Task: estimate the optB88-vdW result for tetragonal barium manganese phosphide BaMnP (P4/nmm).
Answer: calculated energy gap 0.00 eV

Task: estimate the LDA result for trigonal magnesium cadmium oxide MgCd2O3 (P-3m1).
Answer: calculated energy gap 0.73 eV